Simulation summary

Compound, Space group, Theory, Result
rhombohedral Li2NbI6, R-3, r2SCAN+rVV10, mh* (ab plane) 3.0 m₀; mh* along c 4.1 m₀
cubic CsMgF3, Pm-3m, r2SCAN, mean Bader effective charge QB of Cs 0.90 e; mean Bader effective charge QB of Mg 1.80 e; mean Bader effective charge QB of F -0.90 e
TaIrSn, F-43m, r2SCAN, Ir–Sn nearest-neighbor distance 2.68 Å; Ta–Ir nearest-neighbor distance 2.68 Å
La3Ag2Au, P4/mmm, r2SCAN, mean Bader effective charge QB of La 1.38 e; mean Bader effective charge QB of Ag -1.27 e; mean Bader effective charge QB of Au -1.59 e
orthorhombic BaSrZn4, Imm2, r2SCAN, hyperbolic window width 0.00 eV; average interband ε₂ between 800 and 2500 nm 38
Mg7In4Sn, P-3m1, r2SCAN, In 5s partial density of states at the Fermi level per eV per In atom 0.10; In 5p partial density of states at the Fermi level per eV per In atom 0.48; Sn 5s partial density of states at the Fermi level per eV per Sn atom 0.083; Sn 5p partial density of states at the Fermi level per eV per Sn atom 0.50
tetragonal BaMnZnP, P4/nmm, r2SCAN+rVV10, ε2 at 3 eV excluding the intraband (Drude) term 7.6; ε2 at 5 eV excluding the intraband (Drude) term 7.2
α-FeP4, P21/c, r2SCAN, elastic stiffness C11 276 GPa; elastic stiffness C12 75.9 GPa; elastic stiffness C13 78.7 GPa; elastic stiffness C22 283 GPa; elastic stiffness C23 78.8 GPa; elastic stiffness C33 265 GPa
triclinic C16H4N2S2F6, P-1, r2SCAN+rVV10, C–H nearest-neighbor distance 1.08 Å; C–N nearest-neighbor distance 1.32 Å; C–F nearest-neighbor distance 1.34 Å; C–C nearest-neighbor distance 1.37 Å; C–S nearest-neighbor distance 1.72 Å
monoclinic Ra2MnCl6, P21/c, r2SCAN+U+rVV10, volume per atom 29.1 A^3/atom
trigonal W3MoTe4Se4, P3m1, r2SCAN+rVV10, dE_g/dP 45.6 meV/GPa; calculated hydrostatic deformation potential of the gap (dE_g/dlnV) -1.66 eV; calculated logarithmic volume derivative of the minimum direct bandgap -1.66 eV; modulus of hydrostatic compression 36.4 GPa
K4PoO4, P-1, r2SCAN, energy above the hull (EAH) 7 meV atom⁻¹; E_coh 3.30 eV per atom; density ρ 3.73 g/cc; formation energy E_f calculated with spin–orbit coupling (SOC) -1.355 eV per atom